Task: estimate the HSE06 on r²SCAN geometries result for an In atom (with a share of the trapped electrons; neighbours O at 2.06, 2.16, 2.18 and 2.43 Å; nearest metal In at 2.85 Å; 2.09 Å from the defect) at an O vacancy holding one H (charge -1; as H on metal; the missing O was bonded to 3 In and 1 Zn; nearest metals In at 2.1 Å, In at 2.1 Å, Zn at 2.2 Å, In at 2.6 Å and Zn at 3.7 Å) in a-InGaZnO (In:Ga:Zn = 10:1:1) (remark: such values missed their lab check, which had only other elements; a learned potential made the glass; it may ionize in a larger cell; metals trap two of the electrons, and in HSE06 such forms are almost never as stable as charge +1).
Answer: quadrupole coupling C_Q of ¹¹⁵In -233 MHz and field-gradient asymmetry η 0.56

Q: What does LAK on r²SCAN geometries give for an In atom (bonded to 5 O and 1 H; to 5 O without the defect; 1.90 Å from the defect) at interstitial H (charge -1; as H on metal; nearest metals In at 1.8 Å, In at 1.9 Å, Zn at 2.7 Å, Zn at 3.4 Å and In at 3.4 Å) in amorphous In-Ga-Zn oxide (In:Ga:Zn = 5:1:3) (remark: such values missed their lab check, which had only other elements; a learned potential made the glass; usually not the lowest form at this charge; includes a lasting rearrangement of the glass)?
A: The quadrupole coupling C_Q of ¹¹⁵In is -194 MHz.

Q: What does r²SCAN give for an In atom (bonded to 6 O; 3.18 Å from the defect) at interstitial H (charge -1; as a hydroxyl; nearest metals In at 2.5 Å, In at 2.5 Å, In at 2.6 Å, In at 2.8 Å and In at 3.2 Å) in a-InGaO (In:Ga = 3:1) (remark: such values missed their lab check, which had only other elements; a learned potential made the glass; metals trap two of the electrons, and in HSE06 such forms are almost never as stable as charge +1; includes a lasting rearrangement of the glass)?
A: The quadrupole coupling C_Q of ¹¹⁵In is 204 MHz and the field-gradient asymmetry η is 0.32.

Q: What does LAK on r²SCAN geometries give for an In atom (bonded to 5 O and 1 H; to 6 O without the defect; 1.85 Å from the defect) at an O vacancy with one H 4.0 Å away (charge -1; as H on metal; the missing O was bonded to 2 In and 2 Zn; the metals nearest to the vacant site are Ga at 1.6 Å, In at 1.6 Å, Zn at 2.1 Å, Ga at 3.2 Å and Zn at 3.4 Å) in amorphous In-Ga-Zn oxide (In:Ga:Zn = 3:1:1) (remark: such values missed their lab check, which had only other elements; a learned potential made the glass; it may ionize in a larger cell; metals trap two of the electrons, and in HSE06 such forms are almost never as stable as charge +1)?
A: The quadrupole coupling C_Q of ¹¹⁵In is -133 MHz.

Q: What does HSE06 on r²SCAN geometries give for an In atom (bonded to 5 O at 2.05 to 2.16 Å) in a-InGaO (In:Ga = 1:2) (pristine structure from quench run 6) (remark: such values missed their lab check, which had only other elements; a learned potential made the glass)?
A: The quadrupole coupling C_Q of ¹¹⁵In is 84 MHz.

Q: What does HSE06 on r²SCAN geometries give for an In atom (bonded to 4 O and 1 H; to 5 O without the defect; 1.91 Å from the defect) at an O vacancy holding one H (charge +1; as H on metal; the missing O was bonded to 1 In and 3 Zn; nearest metals In at 2.0 Å, Zn at 2.1 Å, Zn at 2.3 Å, Zn at 3.1 Å and Zn at 3.2 Å) in a-InZnO (In:Zn = 1:5) (remark: such values missed their lab check, which had only other elements; a learned potential made the glass)?
A: The quadrupole coupling C_Q of ¹¹⁵In is -203 MHz.

Q: What does r²SCAN give for an In atom (bonded to 5 O at 2.04 to 2.29 Å) in a-InGaZnO (In:Ga:Zn = 1:4:1) (pristine structure from quench run 4) (remark: such values missed their lab check, which had only other elements; a learned potential made the glass)?
A: The quadrupole coupling C_Q of ¹¹⁵In is -331 MHz and the field-gradient asymmetry η is 0.53.

Q: What does r²SCAN give for an In atom (bonded to 6 O at 2.07 to 2.26 Å) in amorphous In2O3 (defect-free, quenched sample 6) (remark: such values missed their lab check, which had only other elements; a learned potential made the glass)?
A: The quadrupole coupling C_Q of ¹¹⁵In is -211 MHz and the field-gradient asymmetry η is 0.78.